Relaxed structures from a DFT study of the solute Ag on the (111) surface of Ir (Fm-3m); unreconstructed, with the B step (close-packed, with a triangular microfacet), on the vicinal (332) surface with terraces 12.5 Å wide, one Ag per 8.1 Å of step

They can include metastable forms, forms that only their symmetry keeps from distorting, and reference structures, such as a clean host or a free molecule. Many lattices were held, and may come from another functional.

A slab (1 Ag and 80 Ir atoms), relaxed in PBEsol with the first 39 atoms held:
81
Lattice="8.1361 0 0 0 12.7206 0 0 0 24.6" pbc="T T F"
Ir 1.356 8.095 5.485
Ir 4.068 8.095 5.485
Ir 6.78 8.095 5.485
Ir 0 10.408 5.894
Ir 2.712 10.408 5.894
Ir 5.424 10.408 5.894
Ir 1.356 0 6.303
Ir 4.068 0 6.303
Ir 6.78 0 6.303
Ir 0 2.313 6.711
Ir 2.712 2.313 6.711
Ir 5.424 2.313 6.711
Ir 1.356 4.626 7.12
Ir 4.068 4.626 7.12
Ir 6.78 4.626 7.12
Ir 0 6.939 7.529
Ir 2.712 6.939 7.529
Ir 5.424 6.939 7.529
Ir 1.356 9.251 7.938
Ir 4.068 9.251 7.938
Ir 6.78 9.251 7.938
Ir 0 11.564 8.347
Ir 2.712 11.564 8.347
Ir 5.424 11.564 8.347
Ir 1.356 1.156 8.756
Ir 4.068 1.156 8.756
Ir 6.78 1.156 8.756
Ir 0 3.469 9.165
Ir 2.712 3.469 9.165
Ir 5.424 3.469 9.165
Ir 1.356 5.782 9.573
Ir 4.068 5.782 9.573
Ir 6.78 5.782 9.573
Ir 0 8.095 9.982
Ir 2.712 8.095 9.982
Ir 5.424 8.095 9.982
Ir 1.356 10.408 10.391
Ir 4.068 10.408 10.391
Ir 6.78 10.408 10.391
Ir 0 12.715 10.779
Ir 2.713 12.717 10.776
Ir 5.423 12.717 10.776
Ir 1.355 2.313 11.196
Ir 4.068 2.316 11.206
Ir 6.781 2.313 11.196
Ir 0 4.615 11.624
Ir 2.712 4.607 11.614
Ir 5.424 4.607 11.614
Ir 1.356 6.903 12.018
Ir 4.068 6.905 12.021
Ir 6.78 6.903 12.018
Ir 0 9.245 12.423
Ir 2.7 9.243 12.424
Ir 5.436 9.243 12.424
Ir 1.338 11.543 12.834
Ir 6.799 11.543 12.834
Ir 4.068 11.567 12.808
Ir 0 1.11 13.212
Ir 2.715 1.126 13.198
Ir 5.421 1.126 13.198
Ir 1.357 3.445 13.616
Ir 6.779 3.445 13.616
Ir 4.068 3.473 13.622
Ir 0 5.837 14.147
Ir 2.706 5.821 14.131
Ir 5.43 5.821 14.131
Ir 1.387 8.09 14.413
Ir 4.068 8.111 14.429
Ir 6.75 8.09 14.413
Ir 2.762 10.403 14.811
Ir 5.374 10.403 14.811
Ir 1.374 0.038 15.222
Ir 4.068 0.001 15.214
Ir 6.762 0.038 15.222
Ag 0 10.342 15.224
Ir 0 2.274 15.621
Ir 2.708 2.275 15.616
Ir 5.429 2.275 15.616
Ir 1.353 4.501 15.974
Ir 4.068 4.493 15.983
Ir 6.783 4.501 15.974

A slab (1 Ag and 80 Ir atoms), relaxed in PBEsol with the first 39 atoms held:
81
Lattice="8.1361 0 0 0 12.7206 0 0 0 24.6" pbc="T T F"
Ir 1.356 8.095 5.485
Ir 4.068 8.095 5.485
Ir 6.78 8.095 5.485
Ir 0 10.408 5.894
Ir 2.712 10.408 5.894
Ir 5.424 10.408 5.894
Ir 1.356 0 6.303
Ir 4.068 0 6.303
Ir 6.78 0 6.303
Ir 0 2.313 6.711
Ir 2.712 2.313 6.711
Ir 5.424 2.313 6.711
Ir 1.356 4.626 7.12
Ir 4.068 4.626 7.12
Ir 6.78 4.626 7.12
Ir 0 6.939 7.529
Ir 2.712 6.939 7.529
Ir 5.424 6.939 7.529
Ir 1.356 9.251 7.938
Ir 4.068 9.251 7.938
Ir 6.78 9.251 7.938
Ir 0 11.564 8.347
Ir 2.712 11.564 8.347
Ir 5.424 11.564 8.347
Ir 1.356 1.156 8.756
Ir 4.068 1.156 8.756
Ir 6.78 1.156 8.756
Ir 0 3.469 9.165
Ir 2.712 3.469 9.165
Ir 5.424 3.469 9.165
Ir 1.356 5.782 9.573
Ir 4.068 5.782 9.573
Ir 6.78 5.782 9.573
Ir 0 8.095 9.982
Ir 2.712 8.095 9.982
Ir 5.424 8.095 9.982
Ir 1.356 10.408 10.391
Ir 4.068 10.408 10.391
Ir 6.78 10.408 10.391
Ir 0 12.718 10.774
Ir 2.713 12.716 10.774
Ir 5.423 12.716 10.774
Ir 1.357 2.317 11.199
Ir 4.068 2.32 11.198
Ir 6.779 2.317 11.199
Ir 0 4.606 11.621
Ir 2.704 4.621 11.638
Ir 5.432 4.621 11.638
Ir 1.369 6.914 12.019
Ir 4.068 6.903 12.036
Ir 6.767 6.914 12.019
Ir 0 9.222 12.422
Ir 2.718 9.243 12.404
Ir 5.418 9.243 12.404
Ir 1.353 11.558 12.817
Ir 4.068 11.574 12.821
Ir 6.783 11.558 12.817
Ir 0 1.121 13.2
Ir 2.712 1.129 13.206
Ir 5.424 1.129 13.206
Ir 1.36 3.438 13.631
Ir 4.068 3.437 13.632
Ir 6.776 3.438 13.631
Ir 2.755 5.826 14.174
Ir 5.381 5.826 14.174
Ag 0 5.891 14.25
Ir 4.068 8.134 14.424
Ir 1.395 8.192 14.43
Ir 6.741 8.192 14.43
Ir 0 10.406 14.823
Ir 2.711 10.416 14.815
Ir 5.425 10.416 14.815
Ir 1.36 12.709 15.219
Ir 4.068 12.708 15.223
Ir 6.776 12.709 15.219
Ir 2.702 2.243 15.633
Ir 5.434 2.243 15.633
Ir 0 2.256 15.614
Ir 1.386 4.426 16.028
Ir 6.75 4.426 16.028
Ir 4.068 4.475 15.996

A slab (1 Ag and 80 Ir atoms), relaxed in PBEsol with the first 39 atoms held:
81
Lattice="8.1361 0 0 0 12.7206 0 0 0 24.6" pbc="T T F"
Ir 1.356 8.095 5.485
Ir 4.068 8.095 5.485
Ir 6.78 8.095 5.485
Ir 0 10.408 5.894
Ir 2.712 10.408 5.894
Ir 5.424 10.408 5.894
Ir 1.356 0 6.303
Ir 4.068 0 6.303
Ir 6.78 0 6.303
Ir 0 2.313 6.711
Ir 2.712 2.313 6.711
Ir 5.424 2.313 6.711
Ir 1.356 4.626 7.12
Ir 4.068 4.626 7.12
Ir 6.78 4.626 7.12
Ir 0 6.939 7.529
Ir 2.712 6.939 7.529
Ir 5.424 6.939 7.529
Ir 1.356 9.251 7.938
Ir 4.068 9.251 7.938
Ir 6.78 9.251 7.938
Ir 0 11.564 8.347
Ir 2.712 11.564 8.347
Ir 5.424 11.564 8.347
Ir 1.356 1.156 8.756
Ir 4.068 1.156 8.756
Ir 6.78 1.156 8.756
Ir 0 3.469 9.165
Ir 2.712 3.469 9.165
Ir 5.424 3.469 9.165
Ir 1.356 5.782 9.573
Ir 4.068 5.782 9.573
Ir 6.78 5.782 9.573
Ir 0 8.095 9.982
Ir 2.712 8.095 9.982
Ir 5.424 8.095 9.982
Ir 1.356 10.408 10.391
Ir 4.068 10.408 10.391
Ir 6.78 10.408 10.391
Ir 2.713 12.714 10.78
Ir 5.424 12.717 10.777
Ir 8.135 12.714 10.78
Ir 1.356 2.311 11.194
Ir 4.066 2.313 11.197
Ir 6.782 2.313 11.197
Ir 2.715 4.608 11.622
Ir 5.424 4.614 11.625
Ir 8.134 4.608 11.622
Ir 1.356 6.901 12.021
Ir 4.069 6.906 12.028
Ir 6.779 6.906 12.028
Ir 0.001 9.235 12.419
Ir 2.711 9.235 12.419
Ir 5.424 9.235 12.419
Ir 4.068 11.547 12.819
Ir 6.781 11.547 12.819
Ir 1.356 11.557 12.828
Ir 0.003 1.128 13.205
Ir 2.709 1.128 13.205
Ir 5.424 1.116 13.202
Ir 4.054 3.443 13.621
Ir 6.794 3.443 13.621
Ir 1.356 3.466 13.648
Ir 2.721 5.809 14.097
Ir 8.127 5.809 14.097
Ir 5.424 5.85 14.149
Ir 1.356 8.101 14.419
Ir 4.064 8.124 14.429
Ir 6.784 8.124 14.429
Ir 0.001 10.395 14.82
Ir 2.711 10.395 14.82
Ir 5.424 10.419 14.823
Ir 1.356 0.003 15.225
Ir 4.059 12.715 15.222
Ir 6.789 12.715 15.222
Ir 5.424 2.242 15.621
Ir 2.727 2.253 15.613
Ir 8.121 2.253 15.613
Ir 4.134 4.48 15.966
Ir 6.714 4.48 15.966
Ag 1.356 4.618 16.26

A slab (1 Ag and 81 Ir atoms), relaxed in PBEsol with the first 39 atoms held:
82
Lattice="8.1361 0 0 0 12.7206 0 0 0 24.6" pbc="T T F"
Ir 1.356 8.095 5.485
Ir 4.068 8.095 5.485
Ir 6.78 8.095 5.485
Ir 0 10.408 5.894
Ir 2.712 10.408 5.894
Ir 5.424 10.408 5.894
Ir 1.356 0 6.303
Ir 4.068 0 6.303
Ir 6.78 0 6.303
Ir 0 2.313 6.711
Ir 2.712 2.313 6.711
Ir 5.424 2.313 6.711
Ir 1.356 4.626 7.12
Ir 4.068 4.626 7.12
Ir 6.78 4.626 7.12
Ir 0 6.939 7.529
Ir 2.712 6.939 7.529
Ir 5.424 6.939 7.529
Ir 1.356 9.251 7.938
Ir 4.068 9.251 7.938
Ir 6.78 9.251 7.938
Ir 0 11.564 8.347
Ir 2.712 11.564 8.347
Ir 5.424 11.564 8.347
Ir 1.356 1.156 8.756
Ir 4.068 1.156 8.756
Ir 6.78 1.156 8.756
Ir 0 3.469 9.165
Ir 2.712 3.469 9.165
Ir 5.424 3.469 9.165
Ir 1.356 5.782 9.573
Ir 4.068 5.782 9.573
Ir 6.78 5.782 9.573
Ir 0 8.095 9.982
Ir 2.712 8.095 9.982
Ir 5.424 8.095 9.982
Ir 1.356 10.408 10.391
Ir 4.068 10.408 10.391
Ir 6.78 10.408 10.391
Ir 0 12.714 10.781
Ir 2.712 12.714 10.779
Ir 5.424 12.714 10.781
Ir 1.356 2.313 11.196
Ir 4.068 2.313 11.196
Ir 6.78 2.314 11.2
Ir 2.712 4.615 11.63
Ir 5.426 4.613 11.626
Ir 8.134 4.613 11.626
Ir 1.353 6.91 12.028
Ir 4.072 6.91 12.028
Ir 6.78 6.905 12.026
Ir 0.001 9.237 12.418
Ir 2.712 9.235 12.424
Ir 5.423 9.237 12.418
Ir 1.359 11.554 12.829
Ir 4.065 11.554 12.829
Ir 6.78 11.551 12.828
Ir 2.712 1.126 13.21
Ir 5.425 1.125 13.212
Ir 8.135 1.125 13.212
Ir 1.354 3.443 13.623
Ir 4.071 3.443 13.623
Ir 6.78 3.443 13.623
Ir 2.712 5.784 14.066
Ir 5.433 5.824 14.145
Ir 8.127 5.824 14.145
Ir 1.343 8.132 14.441
Ir 4.081 8.132 14.441
Ir 6.78 8.12 14.424
Ir 2.712 10.409 14.833
Ir 5.426 10.41 14.824
Ir 8.135 10.41 14.824
Ir 1.355 0.002 15.23
Ir 4.069 0.002 15.23
Ir 6.78 12.71 15.227
Ir 0.003 2.279 15.627
Ir 2.712 2.282 15.627
Ir 5.421 2.279 15.627
Ir 1.346 4.504 16.003
Ir 4.078 4.504 16.003
Ir 6.78 4.499 15.983
Ag 2.712 6.896 16.541

A slab (1 Ag and 81 Ir atoms), relaxed in PBEsol with the first 39 atoms held:
82
Lattice="8.1361 0 0 0 12.7206 0 0 0 24.6" pbc="T T F"
Ir 1.356 8.095 5.485
Ir 4.068 8.095 5.485
Ir 6.78 8.095 5.485
Ir 0 10.408 5.894
Ir 2.712 10.408 5.894
Ir 5.424 10.408 5.894
Ir 1.356 0 6.303
Ir 4.068 0 6.303
Ir 6.78 0 6.303
Ir 0 2.313 6.711
Ir 2.712 2.313 6.711
Ir 5.424 2.313 6.711
Ir 1.356 4.626 7.12
Ir 4.068 4.626 7.12
Ir 6.78 4.626 7.12
Ir 0 6.939 7.529
Ir 2.712 6.939 7.529
Ir 5.424 6.939 7.529
Ir 1.356 9.251 7.938
Ir 4.068 9.251 7.938
Ir 6.78 9.251 7.938
Ir 0 11.564 8.347
Ir 2.712 11.564 8.347
Ir 5.424 11.564 8.347
Ir 1.356 1.156 8.756
Ir 4.068 1.156 8.756
Ir 6.78 1.156 8.756
Ir 0 3.469 9.165
Ir 2.712 3.469 9.165
Ir 5.424 3.469 9.165
Ir 1.356 5.782 9.573
Ir 4.068 5.782 9.573
Ir 6.78 5.782 9.573
Ir 0 8.095 9.982
Ir 2.712 8.095 9.982
Ir 5.424 8.095 9.982
Ir 1.356 10.408 10.391
Ir 4.068 10.408 10.391
Ir 6.78 10.408 10.391
Ir 2.714 12.716 10.78
Ir 5.424 12.719 10.774
Ir 8.134 12.716 10.78
Ir 1.356 2.313 11.201
Ir 4.072 2.316 11.201
Ir 6.777 2.316 11.201
Ir 0 4.611 11.624
Ir 2.712 4.611 11.624
Ir 5.424 4.611 11.625
Ir 1.356 6.907 12.032
Ir 4.068 6.903 12.028
Ir 6.78 6.903 12.028
Ir 0 9.238 12.421
Ir 2.712 9.238 12.421
Ir 5.424 9.234 12.417
Ir 4.066 11.549 12.829
Ir 6.783 11.549 12.829
Ir 1.356 11.55 12.834
Ir 0.004 1.12 13.211
Ir 2.708 1.12 13.211
Ir 5.424 1.115 13.214
Ir 1.356 3.444 13.622
Ir 4.068 3.443 13.622
Ir 6.78 3.443 13.622
Ir 2.713 5.822 14.147
Ir 5.424 5.824 14.148
Ir 8.135 5.822 14.147
Ir 1.356 8.108 14.424
Ir 4.069 8.109 14.424
Ir 6.779 8.109 14.424
Ir 2.742 10.386 14.829
Ir 5.424 10.4 14.823
Ir 8.106 10.386 14.829
Ir 1.356 0.026 15.242
Ir 4.074 0.001 15.231
Ir 6.774 0.001 15.231
Ir 2.718 2.279 15.624
Ir 5.424 2.277 15.626
Ir 8.13 2.279 15.624
Ir 1.356 4.5 15.981
Ir 4.068 4.5 15.983
Ir 6.78 4.5 15.983
Ag 1.356 10.794 17.125

A slab (1 Ag and 81 Ir atoms), relaxed in PBEsol with the first 39 atoms held:
82
Lattice="8.1361 0 0 0 12.7206 0 0 0 24.6" pbc="T T F"
Ir 1.356 8.095 5.485
Ir 4.068 8.095 5.485
Ir 6.78 8.095 5.485
Ir 0 10.408 5.894
Ir 2.712 10.408 5.894
Ir 5.424 10.408 5.894
Ir 1.356 0 6.303
Ir 4.068 0 6.303
Ir 6.78 0 6.303
Ir 0 2.313 6.711
Ir 2.712 2.313 6.711
Ir 5.424 2.313 6.711
Ir 1.356 4.626 7.12
Ir 4.068 4.626 7.12
Ir 6.78 4.626 7.12
Ir 0 6.939 7.529
Ir 2.712 6.939 7.529
Ir 5.424 6.939 7.529
Ir 1.356 9.251 7.938
Ir 4.068 9.251 7.938
Ir 6.78 9.251 7.938
Ir 0 11.564 8.347
Ir 2.712 11.564 8.347
Ir 5.424 11.564 8.347
Ir 1.356 1.156 8.756
Ir 4.068 1.156 8.756
Ir 6.78 1.156 8.756
Ir 0 3.469 9.165
Ir 2.712 3.469 9.165
Ir 5.424 3.469 9.165
Ir 1.356 5.782 9.573
Ir 4.068 5.782 9.573
Ir 6.78 5.782 9.573
Ir 0 8.095 9.982
Ir 2.712 8.095 9.982
Ir 5.424 8.095 9.982
Ir 1.356 10.408 10.391
Ir 4.068 10.408 10.391
Ir 6.78 10.408 10.391
Ir 0 12.715 10.78
Ir 2.714 12.717 10.779
Ir 5.422 12.717 10.779
Ir 1.359 2.314 11.201
Ir 4.068 2.322 11.195
Ir 6.777 2.314 11.201
Ir 0 4.611 11.623
Ir 2.712 4.612 11.626
Ir 5.424 4.612 11.626
Ir 1.356 6.904 12.027
Ir 4.068 6.903 12.026
Ir 6.781 6.904 12.027
Ir 0 9.239 12.425
Ir 2.712 9.237 12.419
Ir 5.424 9.237 12.419
Ir 4.068 11.549 12.83
Ir 1.353 11.553 12.83
Ir 6.783 11.553 12.83
Ir 0 1.119 13.212
Ir 2.709 1.118 13.214
Ir 5.427 1.118 13.214
Ir 1.353 3.442 13.624
Ir 4.068 3.441 13.621
Ir 6.783 3.442 13.624
Ir 0 5.822 14.145
Ir 2.713 5.825 14.148
Ir 5.423 5.825 14.148
Ir 1.36 8.11 14.423
Ir 4.068 8.113 14.424
Ir 6.776 8.11 14.423
Ir 0 10.366 14.824
Ir 2.715 10.396 14.827
Ir 5.421 10.396 14.827
Ir 1.39 0.012 15.239
Ir 6.746 0.012 15.239
Ir 4.068 12.718 15.228
Ir 0 2.279 15.629
Ir 2.716 2.281 15.625
Ir 5.42 2.281 15.625
Ir 1.356 4.501 15.981
Ir 4.068 4.502 15.983
Ir 6.78 4.501 15.981
Ag 0 11.57 17.246
